Computed values

Calculations on the reaction SiH2Cl2(g) + H* → SiH2Cl* + HCl(g) (exchange with a surface group; the molecule's Si atom gives one of its own H atoms to the leaving group, and takes the surface's) at a surface Al atom on H-covered AlN(0001) (H on three top atoms in four, 1.00 nm² cell) with rev-vdW-DF2//r²SCAN+rVV10 (remark: not checked against measurements; other bonds change too) yield a final-state energy with the by-product desorbed, referenced to the isolated reactants of -0.77 eV.
With PBE0-D3(BJ) on r²SCAN+rVV10 geometries, we obtain for the reaction Na-O + HF → Na-F + H-O of one molecule with one Na-O bond in vitreous Na2Si2O5 (at one 2.55 Å bond picked for a low transition state, with the attacked Na bonded to 5 O, and the leaving O to 1 Si and 3 Na at angles of 84°, 89° and 161° to the bond) (remark: the same calculation in r2SCAN+rVV10 missed its lab check on reaction energies; a learned potential made the glass; other bonds change too; the search is unsure in glasses with a metal; the molecule falls apart with no barrier; the attacked bond doesn't fully break) a ΔEr with respect to the isolated gas molecule and the empty glass host (exothermic if < 0) of -1.72 eV.
Calculations on the reaction Si-N + CH3OH → Si-OCH3 + H-N of one molecule with one Si-N bond in amorphous SiOCN with 11% H (modelled as Si40O40N18C10H14) (at one 1.78 Å bond picked as typical, with the attacked Si bonded to 1 O, 2 N and 1 C, and the leaving N to 3 Si at angles of 109° and 126° to the bond) with r²SCAN+rVV10 (remark: this method missed its lab check on reaction energies; the glass is a bond-switching model; the attacked bond doesn't fully break) yield a ΔEr with respect to the isolated gas molecule and the empty glass host (exothermic if < 0) of 1.53 eV.
Calculations on the reaction cyclo[C(CH2CH3)(SiH2)CHCHCHCH]* → cyclo[C(CH2CH3)(SiH)CHCHCHCH]* + H* on Co/Si-terminated CoSi2(110) with RPBE//rev-vdW-DF2 (remark: not checked against measurements) yield an energy change of the surface reaction, each species adsorbed on its own of 0.09 eV.
Calculations on the reaction SiH2I2* → SiH2I* + I* on Si-terminated tetragonal WSi2(112) precovered with 14.5 Si per nm² (1.24 nm² cell) with RPBE//rev-vdW-DF2 (remark: not checked against measurements; the surface itself rearranges; the layer rearranges into a lower form than its reference; an adsorbed state may be short-lived; the search may have missed a lower arrangement of the layer) yield an energy change of the surface reaction, each species adsorbed on its own of -1.11 eV.
Calculations on the loss of one F atom from adsorbed CF2 to the Pt(111) surface, leaving CF* and F* with r²SCAN+rVV10//rev-vdW-DF2 (remark: not checked against measurements) yield an energy change of the surface reaction, each species adsorbed on its own of -0.07 eV.
Calculations on the reaction CH3* + H* → CH4(g) (recombinative desorption) at two neighbouring rebonded atoms at a step's foot (Ge-CH3 and Ge-H) on (001)-oriented silicon with an otherwise bare 2×1 surface and rebonded SB step edges (4.73 nm² cell) with rev-vdW-DF2//r²SCAN+rVV10 (remark: not checked against measurements; a structure isn't fully relaxed; the steps were kept buckled, though a level form with spins is lower in some methods) yield a reaction energy with products still adsorbed of 0.78 eV.
Calculations on CHCN* → CH* + CN* on Al/Ru-terminated RuAl(110) with rev-vdW-DF2 (remark: not checked against measurements) yield an energy change of the surface reaction, each species adsorbed on its own of -0.84 eV.
Calculations on the reaction O-H* + MgCp2 → O-Mg(C5H5)* + CpH (first ligand exchange) on a-SiO2 (4.1 OH/nm²) (1.45 nm² cell) with HSE06-D3(BJ)//r²SCAN+rVV10 (remark: not checked against measurements; one patch of a glass that a learned potential made; the reference surface relaxed to a lower form) yield a final-state energy with the by-product desorbed, referenced to the isolated reactants of -0.88 eV, an E(separated products) − E(separated reactants) at the best site found of -0.96 eV, an energy of the adsorbed products relative to the separated reactants, prior to desorption of -1.58 eV and an energy required to desorb the gaseous product of 0.70 eV.
With rev-vdW-DF2//r²SCAN+rVV10, we obtain for the reaction O-H* + AlMe2Cl → O-AlMeCl* + CH4 (first ligand exchange) on amorphous HfO2 with 6.7 OH per nm² (1.19 nm² cell) (remark: not checked against measurements; one patch of a glass that a learned potential made) an E(separated products) − E(separated reactants) at the best site found of -3.15 eV.
Calculations on the reaction CH2C(CH2)NC(CH2)N* → CH2C(CH2)N* + CH2CN* on Ni/Si-terminated NiSi(010) (axes b < a < c) with RPBE//rev-vdW-DF2 (remark: not checked against measurements; the surface itself rearranges) yield an energy change of the surface reaction, each species adsorbed on its own of -0.25 eV.
With r²SCAN+rVV10, we obtain for the reaction Zn-O + H2 → Zn-H + H-O of one molecule with one Zn-O bond in vitreous ZnSnO3 (at one 1.88 Å bond picked for a low product, with the attacked Zn bonded to 4 O, and the leaving O to 3 Zn at angles of 97° and 101° to the bond) (remark: this method missed its lab check on reaction energies; a learned potential made the glass; other bonds change too; the search is unsure in glasses with a metal; reducing the cations instead may be far more favourable; the molecule falls apart with no barrier) a ΔEr with respect to the isolated gas molecule and the empty glass host (exothermic if < 0) of 0.21 eV.